Simulation summary

r2SCAN ΔSCF predicts that an O atom (neighbours Ga at 1.86 Å (which has 4 O), Ga at 1.88 Å (4 O), In at 2.10 Å (6 O); 2.23 Å from the defect) at an O vacancy (charge 0; the missing O was bonded to 3 In and 1 Ga; nearest metals In at 1.7 Å, Ga at 2.1 Å, In at 2.3 Å, In at 2.4 Å and Ga at 3.0 Å) in amorphous oxide of In and Ga in the atomic ratio 1:2 (remark: not checked against measurements; a learned potential made the glass) has an O 1s core-level binding energy shift relative to the O average in the defect-free film of 0.61 eV.
HSE06 ΔSCF on HSE06+D3(BJ) geometries gives an O atom (bonded to 3 Si at 1.76 to 1.78 Å; 5.0 Å from the defect's centre; 5.9 Å into the amorphous SiO2 from the interface) at an O vacancy (charge +2; 2.7 Å into the amorphous SiO2 from the interface) in a stack of SiO2 (amorphous) on MoS2 (monolayer) (remark: atoms' shifts narrowly missed their lab check; one small model of the interface; atoms move off their sites; not converged with the cell's size) a defect-induced shift in the O 1s binding energy of the same atom of 3.45 eV.
r2SCAN ΔSCF gives an O atom (neighbours Ga at 1.88 Å (which has 3 O), Ga at 1.92 Å (5 O), Zn at 1.99 Å (4 O); 1.79 Å from the defect) at an O vacancy with one H 4.0 Å away (charge -1; as H on metal; the missing O was bonded to 2 Ga and 2 Zn; the metals nearest to the vacant site are Ga at 1.3 Å, Zn at 1.8 Å, Zn at 2.1 Å, Zn at 3.2 Å and Zn at 3.4 Å) in amorphous oxide of Ga and Zn in the atomic ratio 1:1 (remark: not checked against measurements; a learned potential made the glass; metals trap two of the electrons; without the cell's charged background, about 0.2 eV higher per unit of positive charge) an O 1s core-level binding energy shift relative to the O average in the defect-free film of -1.19 eV.
PBEsol ΔSCF on HSE06 geometries predicts that an O atom (bonded to 1 C at 1.34 Å and 1 Si at 1.64 Å with an angle of 139°; bonded to the added C; 1.3 Å into the amorphous SiO2 from the interface) at interstitial C (charge -1; spin moment 1 μB; 1.2 Å into the amorphous SiO2 from the interface) in a stack of SiO2-covered 4H-SiC(1-100) (remark: atoms' shifts narrowly missed their lab check; one small model of the interface; the mean of any spin-split line) has an O 1s XPS peak shift toward higher binding energy from the average position inside the amorphous SiO2 before the defect is introduced of -0.72 eV.
LAK ΔSCF on r2SCAN geometries gives an O atom (of a hydroxyl; neighbours Zn at 2.05 Å (which has 5 O), In at 2.15 Å (5 O), In at 2.21 Å (5 O); H at 0.995 Å; 0.99 Å from the defect) at interstitial H (charge -1; as a hydroxyl; nearest metals In at 2.5 Å, In at 2.5 Å, Zn at 2.5 Å, In at 2.6 Å and In at 2.7 Å) in a-InGaZnO (In:Ga:Zn = 5:1:3) (remark: a learned potential made the glass; it may ionize in a larger cell; metals trap two of the electrons, and in HSE06 such forms are almost never as stable as charge +1; includes a lasting rearrangement of the glass; without the cell's charged background, about 0.2 eV higher per unit of positive charge) an O 1s core-level binding energy shift relative to the O average in the defect-free film of 1.35 eV.
PBEsol ΔSCF on r2SCAN geometries gives the Hf_Ga-Ca_Ga associate in β-Ga2O3 [C2/m, no. 12] (charge 0, on the Ga site with 6 O at 1.94 to 2.07 Å, atom: O with 2 Ga at 1.86 to 2.02 Å, 1 Hf at 2.09 Å and 1 Ca at 2.35 Å, 2.1 Å from the defect) (remark: such values missed their lab check) an O 1s BE shift referenced to the same crystallographic site in the pristine host of -0.09 eV and an O 1s binding energy minus its site-averaged value in the defect-free lattice of 0.02 eV.
PBEsol ΔSCF on r2SCAN+rVV10 geometries predicts that an O atom (bonded to C and Si, and to Cu of the surface) of intact adsorbed Si(OEt)4 on bare Cu(111) (coverage 0.67 per nm²) (remark: not checked against measurements) has a core-level O 1s binding-energy shift (relative to O bonded to C and Si in gaseous Si(OEt)4, after adding the adsorbate-free surface's work function) of -0.08 eV.
HSE06 ΔSCF on r2SCAN geometries gives the Si_Al-Hf_Al associate in rhombohedral LaAlO3 [R-3c, no. 167] (charge +2, atom: O with 1 Si at 1.78 Å, 1 Hf at 2.06 Å and 4 La at 2.60 to 2.97 Å, 1.8 Å from the defect) (remark: such values missed their lab check) a ΔBE(O 1s) vs. defect-free bulk of 1.00 eV.
r2SCAN ΔSCF on HSE06 geometries gives an O atom (bonded to 2 Si at 1.62 Å with an angle of 131°; 3.7 Å from the defect's centre; 2.9 Å into the amorphous SiO2 from the interface) at a Si dangling bond (backed by three Si, a model of the Pb1 centre) with added F (charge 0; at the interface) in a stack of SiO2 film on the Si(001) substrate (remark: atoms' shifts narrowly missed their lab check; one small model of the interface) a defect-induced shift in the O 1s binding energy of the same atom of -0.08 eV.
HSE06 ΔSCF predicts that an O atom (bonded to 1 P at 1.61 Å and 1 Si at 1.64 Å with an angle of 140°; bonded to the added P; 0.8 Å into the amorphous SiO2 from the interface) at a Ge dangling bond (backed by two Ge and one O) with P in place of the Ge (charge 0; 0.6 Å into the Ge from the interface) in a stack of SiO2 on Ge(001) (remark: atoms' shifts narrowly missed their lab check; one small model of the interface) has an O 1s XPS peak shift toward higher binding energy from the average position inside the amorphous SiO2 before the defect is introduced of -0.40 eV.
r2SCAN ΔSCF on HSE06 geometries gives an O atom (bonded to 2 Si at 1.64 to 1.66 Å with an angle of 131°; 5.0 Å from the defect's centre; 1.5 Å into the amorphous SiO2 from the interface) at interstitial H (charge +1; 0.3 Å into the β-Ga2O3 from the interface) in a stack of amorphous SiO2 on β-Ga2O3(-201) (remark: atoms' shifts narrowly missed their lab check; one small model of the interface; a lower structure may be missing) a defect-induced shift in the O 1s binding energy of the same atom of 0.29 eV.
PBEsol ΔSCF on r2SCAN geometries predicts that the Hf_Al-F_O associate in α-Al2O3 (charge 0, atom: O with 2 Al at 1.77 to 1.79 Å and 1 Hf at 2.05 Å, 2.0 Å from the defect) (remark: such values missed their lab check) has a ΔBE(O 1s) vs. defect-free bulk of -1.04 eV.
r2SCAN ΔSCF gives an O atom (bonded to 1 B at 1.39 Å, 1 Si at 1.64 Å and 1 Mo at 2.38 Å; bonded to the added B; 2.3 Å into the amorphous SiO2 from the electrode's outer plane) at interstitial B (1.7 Å into the amorphous SiO2 from the electrode's outer plane) in a stack of amorphous SiO2 between Mo(110) electrodes with 1.8 more O per nm² (remark: atoms' shifts narrowly missed their lab check; one small model of the interface; the stack has a lower, rebuilt form; includes a wider rearrangement of the stack; the shift's zero is unsure by a few tenths of an eV) an E_B(O 1s) − ⟨E_B⟩(O 1s in defect-free amorphous SiO2, 3–5.5 Å from the metal) of 0.07 eV.
HSE06 ΔSCF on r2SCAN+rVV10 geometries gives an O atom (bonded to C, and to 2 La of the surface) of intact adsorbed acetic acid on hydroxylated hexagonal La2O3(0001), with 10.0 OH per nm² (coverage 0.83 per nm²) (remark: not checked against measurements; one of several forms of this termination; the surface is metastable, as it has a lower form; at best metastable, as a reacted form is lower; a bond of the surface opens; a little less sure, as it converged slowly) a chemical shift ΔE_b of the oxygen 1s binding energy relative to oxygen bonded to carbon in AcOH vapour of -3.98 eV.
PBEsol ΔSCF on r2SCAN geometries gives the V_O-Li_Mg associate in rock-salt MgO (charge +1, atom: O with 5 Mg at 2.03 to 2.13 Å and 1 Li at 2.15 Å, 2.1 Å from the defect) (remark: such values missed their lab check) a ΔBE(O 1s) vs. defect-free bulk of 0.09 eV.
HSE06 ΔSCF on r2SCAN geometries predicts that the Si_Ge-As_Ge associate in argutite (GeO2) (charge -1, atom: O with 1 Si at 1.74 Å, 1 Ge at 1.88 Å and 1 As at 2.05 Å, 1.7 Å from the defect) (remark: such values missed their lab check) has a ΔBE(O 1s) vs. defect-free bulk of -1.13 eV.